First-principles data

At the HSE06 hybrid DFT level, trigonal AgLi2LaP2 (P-3m1, #164) (uniaxially strained by +1.5% along [0001]) shows a mean transverse strain ε_trans of -0.295 %.
According to r2SCAN meta-GGA, tetragonal CsAgPo (P4/nmm, #129) (biaxial ε∥ = +1%, (001) plane) has a strain energy per atom of 0.601 meV per atom and an avg. in-plane stress (+ = tension) of 0.272 GPa.
According to MS-PBEl, tetragonal TaPd (P4/nmm, #129) has a heat of formation of -0.4 eV per atom.
At the HSE03 level, tetragonal SrMgAgSn2 (I-4m2, #119) (uniaxially strained by +1.5% along [001]) shows a calculated band gap of 0.0 eV.
According to PET-OMat-S+D3(BJ) (machine-learned potential), hexagonal RbTaSe2 (P-6m2, #187) has a Hill shear modulus of 42.02 GPa, an E_VRH of 104.1 GPa, an elastic stiffness c11 of 125.3 GPa, an elastic stiffness c12 of 47.52 GPa, an elastic stiffness c13 of 31.07 GPa and an elastic stiffness c33 of 128.5 GPa.
At the B1WC level, Y2MoO6 (I-42m) shows a calculated band gap of 5.1 eV.
According to GGA-PBEsol, RaSrBr4 (R-3m) (+3% biaxial strain in the (0001) plane) has a lowest optical-branch frequency at the BZ center (negative for an imaginary mode) of 38.95 cm^-1, a ⟨ε∞⟩ of 3.346, a long-wavelength refractive index n∞ averaged over polarisation directions of 1.829 and a double refraction (ne − no) of -0.010.
According to RPA@r²SCAN, orthorhombic ordered Sc0.5Ga0.5BN2 (Cmmm, #65) has a heat of formation of 0.3 eV per atom.